Simulation summary

Formula; Method; d_min(adatom–Ir) at the lowest-energy adsorption site [Å]; Height above the topmost atom of the clean surface at the most stable adsorption site [Å]; Bader charge at the most stable site [e]; Unsigned Hirshfeld spin moment of the adatom in its ground-state adsorption site [μ_B]
isolated Cu adatom on Ir(100); r²SCAN+rVV10; 2.53; 1.64; 0.27; 0.00